{"formula": "monoclinic ZrO₂", "sg": "#14", "case": "defect pair of carbon incorporated on the oxygen sublattice and yttrium incorporated on the zirconium sublattice, charge +2, spin 1/2, on the O site with 3 Zr at a mean 2.09 Å, about C1 symmetry, nucleus: Zr with 7 O at 2.10 to 2.23 Å, 2.93 Å from the atom with the most spin", "xc": "DFT-HSE06", "⁹¹Zr quadrupole coupling constant C_Q [MHz]": 21.6, "electric field gradient asymmetry parameter": 0.47, "N↑ − N↓ in the atom's Voronoi cell [electrons]": 0.011, "atomic s spin population ρ_s (PAW sphere) [electrons]": 0.002, "spin-up minus spin-down p occupation in the atom's PAW sphere [electrons]": 0.001, "d-projected spin magnetization within the atom's PAW sphere [electrons]": 0.007}
{"formula": "HfZrO₄", "sg": "#7", "case": "defect pair of aluminum incorporated on the zirconium sublattice and tantalum incorporated on the hafnium sublattice, polar orthorhombic phase, Hf and Zr in alternate (001) planes, charge +1, spin 1/2, about C1 symmetry, nucleus: Zr with 7 O at 2.04 to 2.30 Å, 3.67 Å from the atom with the most spin", "xc": "r2SCAN on HSE06 geometries", "remark": "not checked against measurements; a lower, rearranged state exists; the sign means little, as η is near 1", "⁹¹Zr quadrupole coupling constant C_Q [MHz]": -18.7}